Computed values

| crystal | space group | case | functional | remark | result |
|---|---|---|---|---|---|
| ZrN (zirconium nitride) | Fm3̄m | copper impurity atoms dissolved, chemical-potential range limited by precipitation of the pure elements or by vacancies forming spontaneously, without other compounds as competing phases | r²SCAN | not checked against measurements | equilibrium E_a for interstitial diffusion from the ground-state site, Zr-rich 5.68 eV; equilibrium E_a for interstitial diffusion from the ground-state site, N-rich 6.67 eV |
| Ti₂N (dititanium nitride) | P4₂/mnm | cobalt impurity atoms dissolved, chemical-potential range limited by precipitation of the pure elements or by vacancies forming spontaneously, without other compounds as competing phases | PBEsol on r2SCAN geometries | not checked against measurements | equilibrium E_a for interstitial diffusion from the ground-state site, Ti-rich 1.29 eV; equilibrium E_a for interstitial diffusion from the ground-state site, N-rich 2.92 eV |
| Ta₂N (ditantalum nitride) | P3̄1m | nickel impurity atoms dissolved, chemical-potential range limited by precipitation of the pure elements or by vacancies forming spontaneously, without other compounds as competing phases | r²SCAN | not checked against measurements | equilibrium E_a for interstitial diffusion from the ground-state site, Ta-rich 3.07 eV; equilibrium E_a for interstitial diffusion from the ground-state site, N-rich 4.61 eV |
| TaC (tantalum carbide) | Fm3̄m | gold impurity atoms dissolved, chemical-potential range limited by precipitation of the pure elements or by vacancies forming spontaneously, without other compounds as competing phases | PBEsol on r2SCAN geometries | not checked against measurements | equilibrium E_a for interstitial diffusion from the ground-state site, Ta-rich 8.86 eV; equilibrium E_a for interstitial diffusion from the ground-state site, C-rich 8.43 eV |
| NiSi (nickel monosilicide) | Pnma | gallium impurity atoms dissolved, chemical-potential range limited by precipitation of the pure elements or by vacancies forming spontaneously, without other compounds as competing phases | r²SCAN | not checked against measurements | equilibrium E_a for interstitial diffusion from the ground-state site, Ni-rich 4.87 eV; equilibrium E_a for interstitial diffusion from the ground-state site, Si-rich 3.93 eV |
| TiB₂ (titanium diboride) | P6/mmm | ruthenium impurity atoms dissolved, chemical-potential range limited by precipitation of the pure elements or by vacancies forming spontaneously, without other compounds as competing phases | PBEsol on r2SCAN geometries | not checked against measurements; may not be converged with the cell's size; this route is in doubt | equilibrium E_a for interstitial diffusion from the ground-state site, Ti-rich 7.25 eV; equilibrium E_a for interstitial diffusion from the ground-state site, B-rich 10.64 eV |
| MoSi2 | I4/mmm | dissolved Ta, rich limits set by the pure elements or spontaneous vacancies, ignoring other compounds | RPBE on r2SCAN geometries | not checked against measurements; may not be converged with the cell's size; this route is in doubt | equilibrium E_a for interstitial diffusion from the ground-state site, Mo-rich 8.21 eV; equilibrium E_a for interstitial diffusion from the ground-state site, Si-rich 9.59 eV |
| W | Pm-3n | dissolved Cu | r²SCAN | this method missed its lab check | equilibrium activation energy for diffusion by the interstitial mechanism, relative to its most stable site 5.32 eV |
| TaSi₂ (tantalum disilicide) | P6₂22 | nickel impurity atoms dissolved, chemical-potential range limited by precipitation of the pure elements or by vacancies forming spontaneously, without other compounds as competing phases | PBEsol on r2SCAN geometries | not checked against measurements | equilibrium E_a for interstitial diffusion from the ground-state site, Ta-rich 3.71 eV; equilibrium E_a for interstitial diffusion from the ground-state site, Si-rich 2.98 eV |
| TiC (titanium carbide) | Fm3̄m | silver impurity atoms dissolved, chemical-potential range limited by precipitation of the pure elements or by vacancies forming spontaneously, without other compounds as competing phases | optB86b-vdW on r2SCAN geometries | not checked against measurements | equilibrium E_a for interstitial diffusion from the ground-state site, Ti-rich 7.32 eV; equilibrium E_a for interstitial diffusion from the ground-state site, C-rich 6.46 eV |
| WSi₂ (tungsten disilicide) | I4/mmm | nickel impurity atoms dissolved, chemical-potential range limited by precipitation of the pure elements or by vacancies forming spontaneously, without other compounds as competing phases | PBEsol on r2SCAN geometries | not checked against measurements; may not be converged with the cell's size; this route is in doubt | equilibrium E_a for interstitial diffusion from the ground-state site, W-rich 5.10 eV; equilibrium E_a for interstitial diffusion from the ground-state site, Si-rich 5.25 eV |
| Ti5Si3 | P63/mcm | dissolved W, rich limits set by the pure elements or spontaneous vacancies, ignoring other compounds | r²SCAN | not checked against measurements | equilibrium E_a for interstitial diffusion from the ground-state site, Ti-rich 3.55 eV; equilibrium E_a for interstitial diffusion from the ground-state site, Si-rich 4.85 eV |